| compound | symmetry | method | result |
|---|---|---|---|
| LuCoIrGe2 | I-4m2 | DFT-PBEsol | crystal density 11.88 g/cm3; nearest-neighbor distance averaged over all atoms 2.515 Å; unit cell dimension a 3.969 Å; length of lattice vector c 10.14 Å; average distance from the Lu site to its 16 nearest neighbors 3.141 Å |
| AuGeP2 | I-42d | MACE-MPA-0 (machine-learned potential) | volume 21 A^3/atom |
| VGe2 | I4/mmm | rMS-RPBEl | computed bandgap 0.0 eV |
| Ba2SrCaBi2Br2 | R3m | DFT-r2SCAN | average high-frequency dielectric constant 5.521; directionally averaged long-wavelength refractive index 2.350; extraordinary minus ordinary refractive index -0.151 |